Simulation summary

Q: What does r²SCAN-D4//PBE0-D3(BJ) give for the gas-phase reaction Cr(C6H6)(CO)3 → Cr(CO)3 + C6H6 (remark: not checked against measurements; a ground state's spin is unsure)?
A: The BDE at 298 K is 308.3 kJ/mol.

Task: estimate the vdW-DF2 result for Hf(OMe)4 adsorbed on bare TiN(100) (not dissociated, surface concentration 0.86E14 cm-2).
Answer: shortest adsorbate–surface Hf–N distance 2.01 Å

Task: estimate the optB88-vdW//r²SCAN+rVV10 result for the reaction Ru(tmm)(CO)3 → Ru(tmm)(CO)2* + CO (Ru(tmm)(CO)3 = tricarbonyl(trimethylenemethane)ruthenium) at a full inhibitor layer of butylphosphonic acid (bound by BuPO3H2 + OH* → PC4H10O3* + H2O; 1.4 per nm²), less one molecule per cell, on amorphous WO3 with 4.1 OH per nm² (a model of tungsten's native oxide) (1.46 nm² cell) (remark: not checked against measurements; an unconfirmed saddle; one patch of a glass that a learned potential made).
Answer: E_TS − E(separated reactants) 0.62 eV, ΔE‡ (from the adsorbed state) 1.53 eV and inhibitor-induced shift in transition-state energy (inhibited minus uninhibited surface, each at its best site) -0.12 eV

Task: estimate the PBEsol on r²SCAN+rVV10 geometries result for a free-standing (111) film of 2 cation layers cut from polar orthorhombic (Pca21) ZrO2 (polar axis c, 1×2 cell, with 1 × (O²⁻ added on the positive face and O²⁻ taken off on the negative face) per 92 Å² cell, faces named by its polarization as cut) (remark: not checked against measurements).
Answer: total energy of the corresponding bulk phase relative to the bulk m-phase (P21/c) 52.3 meV per cation

Q: What does r²SCAN+rVV10 give for an antiparallel bilayer of WSi2N4 on MoSi2N4 in AbBcBbA AcCbCcA stacking (anion positions in capital letters, lowest plane first, strained to remove the lattice mismatch) (remark: not checked against measurements)?
A: The energy relative to AbBcBbA BaAcAaB stacking is 80.92 meV per unit cell, the vertical distance between the nearest atomic planes of adjacent layers is 3.464 Å and the electrostatic potential offset between vacuum plateaus (top minus bottom) is 1.0 mV.

Q: What does ωB97M-V//ωB97X-D3(BJ) give for the gas-phase dissociation MoCpBr⁺ → MoCp⁺ + Br (remark: not checked against measurements)?
A: The dissociation energy D_0 is 3.76 eV.

Task: estimate the PBEsol ΔSCF on r²SCAN+rVV10 geometries result for a surface Al atom (bonded to 6 O; 0.7 Å below the adsorbate-free surface's top heavy atom) beside the adsorbed product of the step SiMe3(NMe2) → SiMe3* + NMe2* on clean α-Al2O3(0001) surface (adsorbate coverage of 0.73 per nm²) (remark: its lab check passed, but had no case like this; the product may have lower forms).
Answer: Al 2p3/2 relative binding energy (substrate line set to zero) -0.11 eV

Task: estimate the r²SCAN-D4//ωB97X-D3(BJ) result for the gas-phase dissociative electron attachment e⁻ + Zr(MeCp) → Zr⁻ + MeCp (remark: not checked against measurements; a ground state's spin is unsure; an atom's spin-orbit lowering may be too small).
Answer: thermochemical threshold at 0 K 3.52 eV

Q: What does HISS give for a Si dangling bond (backed by three Si, a model of the Pb1 centre) with added F near the interface of SiO2/Si(001) (model 3) (1.1 angstroms inside the silicon from interface 1) (remark: one site in one model; shallow levels aren't counted; a lower structure may be missing)?
A: The equilibrium charge state for any Fermi level position in the Si gap is 0.00 e.

Q: What does RPBE on r²SCAN geometries give for Os on Cu's site at the intrinsic stacking fault on (111) in Cu (space group Fm-3m) (remark: not checked against measurements)?
A: The segregation energy at the site closest to the fault plane (negative = bound) is 0.044 eV and the ΔE_seg (most favorable site near the fault, negative = segregation favored) is -0.011 eV.

Task: estimate the r²SCAN+rVV10 result for nonpolar orthorhombic Pbcn HfO2 co-doped with 6.25% Al on the cation sublattice and 3.12% F on the anion sublattice (zero external stress, random alloy modelled by one Hf30Al2O62F2 SQS).
Answer: effective coordination number of Al 5.7, mean bond length around Al 1.927 Å, effective coordination number of Hf 5.8, mean bond length around Hf 2.077 Å, effective coordination number of O 2.9 and mean bond length around O 2.063 Å

Task: estimate the DFT (r2SCAN) result for a Ga atom (bonded to 4 O at 1.81 to 1.94 Å) in In-Ga-Zn oxide (amorphous, 1:3:2 metal atomic ratio) (defect-free, melt-quenched sample 3) (remark: such values missed their lab check; a learned potential made the glass).
Answer: ⁷¹Ga quadrupole coupling C_Q (eQV_zz/h) -17.7 MHz and asymmetry η_Q of the quadrupole coupling tensor 0.49

Task: estimate the PBEsol on rescaled r²SCAN geometries result for a free-standing (100) nanofilm (thickness 0.44 nm) of ruthenium monosilicide (space group Pm-3m, No. 221) (atomic layers: 3, termination: Si on both faces) (remark: not checked against measurements).
Answer: energy per atom relative to the bulk crystal at 0 K (excess atoms referenced to diamond-structure Si) 0.686 eV per atom and nominal-area surface energy γ (0 K, excess atoms at the chemical potential of bulk Si in the diamond structure) 1.95 J m⁻²

Task: estimate the hybrid DFT (HSE06) result for a vacancy of Zr in free-standing monolayer ZrNCl (β) (remark: such sites, shapes and spins missed their lab check).
Answer: spin magnetic moment per supercell, charge state +2 0.0 Bohr magnetons, spin magnetic moment per supercell, charge state +1 1 Bohr magnetons, spin magnetic moment per supercell, charge state 0 0.0 Bohr magnetons, spin magnetic moment per supercell, charge state -1 1 Bohr magnetons and spin magnetic moment per supercell, charge state -2 0.0 Bohr magnetons

Task: estimate the optB88-vdW//r²SCAN+rVV10 result for the reaction H2 → H* + H* on CoSi2(111) (bare, Si-Co-Si termination) (A = 1.10 nm² per cell) (remark: not checked against measurements).
Answer: energy change of reaction from isolated reactants to adsorbed products -0.47 eV

Task: estimate the DFT (PBEsol) result for an aluminum-site vacancy in Al3Li (space group Pm-3m, No. 221) (remark: the same calculation in r2SCAN missed its lab check on diffusion in compounds; its lowest form is Li vacancy plus Li on Al's site).
Answer: effective energy of formation of the defect at 300 °C, stoichiometric crystal 0.92 eV

Task: estimate the DFT (PBEsol) result for the band of the antisymmetric C-H stretch of CH3 bonded to Si (the higher in wavenumber of 2 such; 2 modes per cell) at the reacting site after the step SiMe3(NMe2) → SiMe3* + NMe2* on bare AlN(10-10) (in-plane cell area of 0.9 nm²) (remark: the product may have lower forms).
Answer: ⟨d⟩ of the stretching bonds 1.101 Å

Task: estimate the RPBE-D3//r²SCAN+rVV10 result for TiCl4/GaN(0001) with OH and H2O on the top-layer Ga atoms in a 3:1 ratio (not dissociated, surface concentration 0.95E14 cm-2) (remark: not checked against measurements; partly dissociated, with a bond stretched by over 18%; the slab has an unscreened polarization field; the surface is metastable, as it has a lower form; a bond of the surface opens).
Answer: binding energy to the surface (negative if bound) -0.84 eV

Task: estimate the a collision-limit estimate on ωB97M-V//PBE0-D3(BJ) result for the gas-phase reaction MgBr → Mg + Br (remark: not checked against measurements).
Answer: upper bound on log10(k∞/s⁻¹) at 200 °C -11.7, upper bound on log10(k∞/s⁻¹) at 300 °C -7.2 and upper bound on log10(k∞/s⁻¹) at 400 °C -4.1

Task: estimate the ωB97M-V//r²SCAN+rVV10 result for the etch step (*Si)3SiF + CF2(g) → (*Si)2SiF-CF2-*Si (CF2 inserting into the Si-Si back bond) on Si(111), with one F on each top Si atom (1.15 nm² cell) (remark: r2SCAN+rVV10 missed its lab check on barriers).
Answer: ΔE‡ relative to the adsorbed state 0.45 eV, transition-state energy vs. reactants at infinite separation 0.25 eV, barrier height for the reverse reaction 1.29 eV and maximum energy climb along the reaction path, from any state to a later one 0.45 eV

Q: What does r²SCAN-D4//ωB97X-D3(BJ) give for the gas-phase dissociative electron attachment e⁻ + Mo(iPr)Cl5 → MoCl5⁻ + iPr (remark: not checked against measurements)?
A: The thermochemical threshold at 0 K is -3.44 eV.

Task: estimate the hybrid DFT (HSE06) result for a scandium-on-hafnium substitution in polar orthorhombic hafnia (space group Pca2_1, No. 29) (chemical potentials referenced to the elemental phases) (remark: a hybrid suits this metal reservoir poorly; not checked against measurements).
Answer: energy of defect formation with the Fermi level at the gap centre 0.58 eV, stable charge state q at midgap E_F -1 e, ΔE_f(q = +1) with the Fermi energy at the VBM 1.62 eV and ΔE_f(q = -1) with the Fermi energy at the VBM 3.62 eV

Q: What does DFT (r2SCAN) give for WC (space group P-6m2) (WC-type structure, in tension along [2-1-10], other stresses relaxed)?
A: The relative change in volume ΔV/V_0 under 15% tensile strain is 7.9 %, the relative change in volume ΔV/V_0 under 17.5% tensile strain is 9.1 %, the relative change in volume ΔV/V_0 under 20% tensile strain is 10.3 %, the relative change in volume ΔV/V_0 under 22.5% tensile strain is 11.2 %, the relative change in volume ΔV/V_0 under 25% tensile strain is 11.5 % and the relative change in volume ΔV/V_0 under 27.5% tensile strain is 11.9 %.

Task: estimate the CCSD(T)//ωB97X-D3(BJ) result for the gas-phase dissociative ionization e⁻ + Co(C2H4) → Co + C2H4⁺ + 2 e⁻ (remark: not checked against measurements; a ground state's spin is unsure).
Answer: thermochemical threshold at 0 K 11.47 eV